{"compound": "Sr8MnHf7N16", "space_group": "C2/m", "system": "(021) surface", "method": "r²SCAN", "surface energy [J/m2]": 1.35}
{"compound": "monoclinic Ag16In15AsSe16S16 (021) surface", "space_group": "#5", "method": "r²SCAN", "surface energy [J/m2]": 0.38}
{"compound": "SrGaGe2", "space_group": "P-3m1", "system": "(10-13) surface", "method": "r²SCAN+rVV10", "surface energy [J/m2]": 0.80}
{"compound": "Zr5Si3N", "space_group": "P63/mcm", "system": "(10-11) surface", "method": "r²SCAN", "surface energy [J/m2]": 2.02}
{"compound": "BaCN2", "space_group": "I4/mcm", "system": "(112) surface", "method": "r²SCAN", "surface energy [J/m2]": 0.51}
{"compound": "monoclinic Gd2PdAl3 (101) surface", "space_group": "#11", "method": "r²SCAN", "surface energy [J/m2]": 1.15}
{"compound": "trigonal SrCd2As2 (20-21) surface", "space_group": "#164", "method": "r²SCAN", "surface energy [J/m2]": 0.60}
{"compound": "P4S4", "space_group": "P21/c", "system": "(021) surface", "method": "r²SCAN+rVV10", "surface energy [J/m2]": 0.15}
{"compound": "monoclinic silicon dibromide dichloride (23-2) surface", "space_group": "#14", "method": "r²SCAN+rVV10", "surface energy [J/m2]": 0.09}
{"compound": "tetragonal Ba8HfTi7O24 (100) surface", "space_group": "#107", "method": "r²SCAN", "surface energy [J/m2]": 1.14}
{"compound": "Sr2NiWO6", "space_group": "I4/m", "system": "(100) surface", "method": "r²SCAN+U+rVV10", "surface energy [J/m2]": 1.38}
{"compound": "tetragonal Fe11Si5 (102) surface", "space_group": "#139", "method": "r²SCAN", "surface energy [J/m2]": 1.90}
{"compound": "hexagonal SrGa5 (21-30) surface", "space_group": "#191", "method": "r²SCAN+rVV10", "surface energy [J/m2]": 0.74}
{"compound": "hexagonal CaYCuAs2 (10-14) surface", "space_group": "#186", "method": "r²SCAN", "surface energy [J/m2]": 1.07}
{"compound": "LiZrSb", "space_group": "P4/nmm", "system": "(001) surface", "method": "r²SCAN", "surface energy [J/m2]": 0.83}
{"compound": "Cu5Al6", "space_group": "Immm", "system": "(112) surface", "method": "r²SCAN", "surface energy [J/m2]": 1.15}